Simulation summary

Calculations on BrClInK (space group P4mm) with HSE06 yield a calculated E_gap of 3.33 eV. Calculations on Y3Sc2AlN6 (space group P3m1) with PBE yield a calculated E_gap of 0.18 eV. With LAK, we obtain for Cl4CsIn (space group P4_2/nmc) (8 GPa) a calculated E_gap of 4.36 eV. With rSCAN, we obtain for zinc-blende MoN a calculated E_gap of 0.00 eV. When MoN (hexagonal, ordered, P63mc) is measured, the band gap is 0 eV (a metal, no gap). Calculations on CNNbTa (space group Imm2) with PBE yield a calculated E_gap of 0.00 eV. Calculations on Al6Cu6Lu (space group Immm) with PBEsol+SOC yield a calculated E_gap of 0.00 eV. Calculations on beta′-AgMg (ε_biax = +0.75% in the (111) plane) with PBEsol yield a calculated E_gap of 0.00 eV. Measurements on unstrained AgMg (Pm-3m) find a band gap of 0 eV (metallic, no gap). Calculations on ordered Hf0.5Zr0.5N (space group P3m1) with PBEsol yield a calculated E_gap of 0.00 eV.